Computed values

- amorphous 1:4:1 indium-gallium-zinc oxide, O atom (bonded to 2 In and 1 Ga; 2.29 Å from the defect) at interstitial H (charge -1; as a hydroxyl; nearest metals Ga at 2.5 Å, Ga at 2.7 Å, In at 2.7 Å, In at 2.7 Å and Zn at 2.8 Å): HSE06 on r2SCAN geometries (remark: such values missed their lab check; a learned potential made the glass; metals trap two of the electrons, and in HSE06 such forms are almost never as stable as charge +1; includes a lasting rearrangement of the glass) ¹⁷O C_Q 5.86 MHz
- amorphous 3:2:1 indium-gallium-zinc oxide, O atom (bonded to 2 In, 1 Ga and 2 Zn at 1.97 to 2.62 Å), defect-free, quenched sample 6: HSE06 on r2SCAN geometries (remark: such values missed their lab check; a learned potential made the glass) ¹⁷O C_Q 2.81 MHz
- amorphous 1:2:1 indium-gallium-zinc oxide, O atom (bonded to 1 In and 2 Zn at 1.87 to 1.99 Å), defect-free, quenched sample 8: DFT (r2SCAN) (remark: such values missed their lab check; a learned potential made the glass) ¹⁷O C_Q 5.72 MHz, asymmetry parameter η of the electric field gradient tensor 0.52
- amorphous In-Ga oxide (In:Ga = 1:1), O atom (bonded to 1 In and 2 Ga; 3.97 Å from the defect) at interstitial H (charge -1; as H on metal; nearest metals In at 1.8 Å, In at 2.2 Å, In at 2.5 Å, Ga at 3.0 Å and Ga at 3.2 Å): LAK on r2SCAN geometries (remark: such values missed their lab check; a learned potential made the glass; usually not the lowest form at this charge) ¹⁷O C_Q 3.89 MHz
- gallium zinc oxide (amorphous, 1 Ga per 1 Zn), O atom (bonded to 1 Ga and 3 Zn; 3.88 Å from the defect) at interstitial H (charge -1; as a hydroxyl; nearest metals Zn at 2.6 Å, Ga at 2.6 Å, Zn at 2.7 Å, Zn at 2.8 Å and Ga at 2.9 Å): HSE06 on r2SCAN geometries (remark: such values missed their lab check; a learned potential made the glass; metals trap two of the electrons) ¹⁷O C_Q 2.20 MHz
- non-crystalline Ga2O3, O atom (bonded to 3 Ga; 2.72 Å from the defect) at an O vacancy with one H 2.3 Å away (charge -1; as H on metal; the missing O was bonded to 3 Ga; the metals nearest to the vacant site are Ga at 1.0 Å, Ga at 1.7 Å, Ga at 3.0 Å, Ga at 3.5 Å and Ga at 3.6 Å): LAK on r2SCAN geometries (remark: such values missed their lab check; a learned potential made the glass; metals trap two of the electrons; includes a lasting rearrangement of the glass) ¹⁷O C_Q 5.49 MHz
- indium gallium oxide (amorphous, 1 In per 2 Ga), O atom (bonded to 2 In and 1 Ga; 3.07 Å from the defect) at an O vacancy holding one H (charge +1; as H on metal; the missing O was bonded to 2 In and 1 Ga; nearest metals Ga at 1.9 Å, In at 2.7 Å, Ga at 3.0 Å, Ga at 3.2 Å and In at 3.2 Å): HSE06 on r2SCAN geometries (remark: such values missed their lab check; a learned potential made the glass) ¹⁷O C_Q 6.17 MHz
- amorphous In-Zn oxide (In:Zn = 1:2), O atom (bonded to 2 In and 2 Zn; 3.42 Å from the defect) at an O vacancy holding one H (charge -1; as H on metal; the missing O was bonded to 2 In and 2 Zn; nearest metals Zn at 1.9 Å, In at 2.1 Å, In at 2.3 Å, Zn at 2.7 Å and Zn at 3.2 Å): DFT (r2SCAN) (remark: such values missed their lab check; a learned potential made the glass; it may ionize in a larger cell; metals trap two of the electrons, and in HSE06 such forms are almost never as stable as charge +1) ¹⁷O C_Q 2.47 MHz, asymmetry parameter η of the electric field gradient tensor 0.74
- amorphous In-Ga-Zn oxide (In:Ga:Zn = 4:1:1), O atom (bonded to 4 In; 3.01 Å from the defect) (the lower in coupling of 2 such) at an O vacancy with one H 2.9 Å away (charge -1; as H on metal; the missing O was bonded to 3 In and 1 Zn; the metals nearest to the vacant site are In at 1.9 Å, In at 2.1 Å, Zn at 2.2 Å, In at 2.2 Å and In at 3.6 Å): LAK on r2SCAN geometries (remark: such values missed their lab check; a learned potential made the glass; it may ionize in a larger cell; metals trap two of the electrons, and in HSE06 such forms are almost never as stable as charge +1) ¹⁷O C_Q 1.51 MHz
- indium gallium oxide (amorphous, 3 In per 1 Ga), O atom (neighbours Ga at 1.93 Å (which has 5 O), In at 2.12 Å (6 O), In at 2.16 Å (6 O), In at 2.33 Å (5 O); 2.7 Å from the defect) at an O vacancy holding one H (charge +1; as H on metal; the missing O was bonded to 3 In and 1 Ga; nearest metals In at 2.1 Å, Ga at 2.2 Å, In at 2.2 Å, In at 2.5 Å and In at 3.4 Å): HSE06 on r2SCAN geometries (remark: such values missed their lab check; a learned potential made the glass) ¹⁷O C_Q 1.99 MHz, asymmetry parameter η of the electric field gradient tensor 0.20
- amorphous 2:3:1 indium-gallium-zinc oxide, O atom (bonded to 2 In, 1 Ga and 1 Zn at 1.97 to 2.21 Å), defect-free, quenched sample 3: HSE06 on r2SCAN geometries (remark: such values missed their lab check; a learned potential made the glass; the sign means little, as η is near 1) ¹⁷O C_Q -1.89 MHz
- indium zinc oxide (amorphous, 5 In per 1 Zn), O atom (bonded to 4 In; 3.10 Å from the defect) at interstitial H (charge +1; as a hydroxyl; nearest metals In at 2.7 Å, Zn at 2.7 Å, In at 2.8 Å, In at 2.9 Å and In at 3.2 Å): HSE06 on r2SCAN geometries (remark: such values missed their lab check; a learned potential made the glass; includes a lasting rearrangement of the glass) ¹⁷O C_Q -1.47 MHz
- amorphous In-Ga oxide (In:Ga = 1:5), O atom (bonded to 2 In and 2 Ga; 3.39 Å from the defect) at an O vacancy holding one H (charge -1; as H on metal; the missing O was bonded to 1 In and 2 Ga; nearest metals Ga at 1.7 Å, In at 1.8 Å, Ga at 2.2 Å, Ga at 3.2 Å and Ga at 3.3 Å): LAK on r2SCAN geometries (remark: such values missed their lab check; a learned potential made the glass; metals trap two of the electrons, and in HSE06 such forms are almost never as stable as charge +1) ¹⁷O C_Q 2.06 MHz
- low-density amorphous InGaZnO4 (5.24 g/cm³), O atom (bonded to 2 In and 1 Ga; to 2 In, 1 Ga and 1 Zn without the defect; 3.59 Å from the defect) at an O vacancy with one H 2.4 Å away (charge -1; as H on metal; the missing O was bonded to 1 Ga and 2 Zn; the metals nearest to the vacant site are Zn at 1.5 Å, Ga at 1.6 Å, Zn at 1.6 Å, Zn at 3.5 Å and Ga at 3.6 Å): DFT (r2SCAN) (remark: such values missed their lab check; a learned potential made the glass; metals trap two of the electrons, and in HSE06 such forms are almost never as stable as charge +1) ¹⁷O C_Q 4.27 MHz, asymmetry parameter η of the electric field gradient tensor 0.29
- amorphous In-Ga-Zn oxide (In:Ga:Zn = 2:1:3), O atom (bonded to 4 In; 2.72 Å from the defect) at interstitial H (charge -1; as a hydroxyl; nearest metals Zn at 2.2 Å, In at 2.4 Å, In at 2.6 Å, Zn at 2.7 Å and Zn at 2.8 Å): LAK on r2SCAN geometries (remark: such values missed their lab check; a learned potential made the glass; it may ionize in a larger cell; metals trap two of the electrons, and in HSE06 such forms are almost never as stable as charge +1) ¹⁷O C_Q -1.05 MHz
- non-crystalline In2O3, O atom (bonded to 4 In; 3.03 Å from the defect) at an O vacancy holding one H (charge -1; as H on metal; the missing O was bonded to 4 In; nearest metals In at 1.9 Å, In at 2.2 Å, In at 2.4 Å, In at 2.4 Å and In at 3.4 Å): HSE06 on r2SCAN geometries (remark: such values missed their lab check; a learned potential made the glass; it may ionize in a larger cell; metals trap two of the electrons, and in HSE06 such forms are almost never as stable as charge +1; includes a lasting rearrangement of the glass) ¹⁷O C_Q -1.88 MHz
- gallium zinc oxide (amorphous, 5 Ga per 1 Zn), O atom (bonded to 4 Ga; 3.81 Å from the defect) at an O vacancy holding one H (charge +1; as H on metal; the missing O was bonded to 3 Ga; nearest metals Ga at 1.9 Å, Ga at 2.0 Å, Ga at 2.1 Å, Ga at 3.0 Å and Ga at 3.5 Å): HSE06 on r2SCAN geometries (remark: such values missed their lab check; a learned potential made the glass) ¹⁷O C_Q 1.85 MHz
- amorphous In-Ga-Zn oxide (In:Ga:Zn = 2:1:1), O atom (bonded to 3 In and 1 Ga; 3.36 Å from the defect) at interstitial H (charge -1; as a hydroxyl; nearest metals In at 2.4 Å, Ga at 2.5 Å, In at 2.8 Å, In at 2.8 Å and In at 3.2 Å): HSE06 on r2SCAN geometries (remark: such values missed their lab check; a learned potential made the glass; it may ionize in a larger cell; metals trap two of the electrons, and in HSE06 such forms are almost never as stable as charge +1; includes a lasting rearrangement of the glass) ¹⁷O C_Q 2.25 MHz
- amorphous 5:1:6 indium-gallium-zinc oxide, O atom (bonded to 1 In, 1 Ga and 2 Zn; 2.72 Å from the defect) at interstitial H (charge -1; as H on metal; nearest metals Zn at 1.7 Å, In at 1.9 Å, Zn at 2.2 Å, Zn at 3.3 Å and Zn at 3.3 Å): LAK on r2SCAN geometries (remark: such values missed their lab check; a learned potential made the glass; usually not the lowest form at this charge) ¹⁷O C_Q 3.29 MHz
- amorphous In-Ga-Zn oxide (In:Ga:Zn = 1:1:4), O atom (bonded to 1 Ga and 2 Zn at 1.84 to 2.00 Å), defect-free, quenched sample 6: HSE06 on r2SCAN geometries (remark: such values missed their lab check; a learned potential made the glass) ¹⁷O C_Q 5.17 MHz
- amorphous In-Zn oxide (In:Zn = 1:5), O atom (bonded to 4 Zn; 3.67 Å from the defect) at interstitial H (charge -1; as a hydroxyl; nearest metals Zn at 2.4 Å, Zn at 2.6 Å, Zn at 2.7 Å, Zn at 2.9 Å and Zn at 3.0 Å): HSE06 on r2SCAN geometries (remark: such values missed their lab check; a learned potential made the glass; it may ionize in a larger cell; metals trap two of the electrons, and in HSE06 such forms are almost never as stable as charge +1) ¹⁷O C_Q -3.46 MHz
- indium zinc oxide (amorphous, 2 In per 1 Zn), O atom (bonded to 3 In and 1 Zn; 3.54 Å from the defect) at interstitial H (charge -1; as a hydroxyl; nearest metals Zn at 2.4 Å, Zn at 2.5 Å, In at 2.7 Å, In at 2.8 Å and In at 3.0 Å): HSE06 on r2SCAN geometries (remark: such values missed their lab check; a learned potential made the glass; metals trap two of the electrons, and in HSE06 such forms are almost never as stable as charge +1; includes a lasting rearrangement of the glass) ¹⁷O C_Q -2.54 MHz
- amorphous 4:2:3 indium-gallium-zinc oxide, O atom (bonded to 3 In; 2.49 Å from the defect) at an O vacancy (charge +2; the missing O was bonded to 4 In; nearest metals In at 2.3 Å, In at 2.5 Å, In at 2.6 Å, Zn at 3.2 Å and In at 3.4 Å): DFT (r2SCAN) (remark: such values missed their lab check; a learned potential made the glass) ¹⁷O C_Q 4.22 MHz, asymmetry parameter η of the electric field gradient tensor 0.85
- indium gallium oxide (amorphous, 2 In per 1 Ga), O atom (bonded to 4 In at 2.11 to 2.44 Å), defect-free, quenched sample 8: DFT (r2SCAN) (remark: such values missed their lab check; a learned potential made the glass) ¹⁷O C_Q 2.73 MHz, asymmetry parameter η of the electric field gradient tensor 0.45
- gallium zinc oxide (amorphous, 2 Ga per 1 Zn), O atom (bonded to 3 Ga; 3.81 Å from the defect) at an O vacancy holding two H (charge +2; as one H on metal and a hydroxyl; the missing O was bonded to 2 Ga and 1 Zn; nearest metals Ga at 1.7 Å, Zn at 2.0 Å, Ga at 2.5 Å, Zn at 2.9 Å and Ga at 3.1 Å): LAK on r2SCAN geometries (remark: such values missed their lab check; a learned potential made the glass; includes a lasting rearrangement of the glass) ¹⁷O C_Q 5.86 MHz
- indium zinc oxide (amorphous, 1 In per 1 Zn), O atom (bonded to 2 In and 2 Zn; 3.40 Å from the defect) at an O vacancy (charge 0; the missing O was bonded to 1 In and 3 Zn; nearest metals In at 1.5 Å, Zn at 1.9 Å, Zn at 2.2 Å, Zn at 2.9 Å and Zn at 3.3 Å): DFT (r2SCAN) (remark: such values missed their lab check; a learned potential made the glass) ¹⁷O C_Q 2.30 MHz, asymmetry parameter η of the electric field gradient tensor 0.24
- amorphous 3:1:1 indium-gallium-zinc oxide, O atom (bonded to 3 In and 1 Zn; 3.19 Å from the defect) at interstitial H (charge +1; as a hydroxyl; nearest metals Zn at 2.3 Å, In at 2.6 Å, In at 2.6 Å, In at 2.6 Å and In at 3.0 Å): HSE06 on r2SCAN geometries (remark: such values missed their lab check; a learned potential made the glass; the structure isn't a minimum in HSE06; includes a lasting rearrangement of the glass) ¹⁷O C_Q 2.42 MHz